Computed values

Compound & Symmetry & Case & Method & Remark & Result \\
\hline
Sc$_6$As$_2$S(10$\bar{1}$0) slab & P$\bar{6}$2m & - & DFT (r2SCAN) & on (10−10), with the saddle 0.37 eV below the gas & barrier to splitting gaseous NH3 in r2SCAN 0.00 eV \\
FeAs$_3$O$_6$ & Cmc2$_1$ & - & r2SCAN+U & - & shear modulus 9 GPa; Young's modulus 23 GPa \\
HfZr3 & P63/mmc & - & DFT (r2SCAN) & - & bulk modulus 99 GPa \\
LuNiSi$_2$ & Cmcm & - & DFT (r2SCAN) & - & energy of formation -0.8 eV/atom \\
LaTaON$_2$ & Fmmm & - & r2SCAN+rVV10 & - & energy of formation -2.3 eV/atom \\
dolomite-type MgSn(BO$_3$)$_2$ & - & - & HSE06 with spin-orbit coupling where it matters, at 300 K & - & density-of-states mass of the electrons in HSE06 0.74 mₑ \\
CuBe$_2$GaS$_4$ & I$\bar{4}$ & - & DFT (r2SCAN) & - & bulk modulus 93 GPa \\
BaCa$_2$V$_2$O$_8$ & P$\bar{3}$ & - & r2SCAN+U & - & density 2.98 g/cm³; energy above competing phases 102 meV/atom \\
Sr$_3$Cu$_2$Sc$_2$O$_5$S$_2$ & I4/mmm & - & r2SCAN+rVV10 & - & energy of formation -2.7 eV/atom \\
FeSn$_{23}$Ge$_8$Te$_{32}$ & Cm & - & r2SCAN+rVV10 & - & net moment 0.0 μB/atom \\
Ti7VN8 & Fm-3m & (100) surface & DFT-PBEsol & - & surface energy 1.5 J/m2 \\
Sc3PN & Cmcm & (011) surface & r2SCAN+rVV10 & - & work function 3.4 eV \\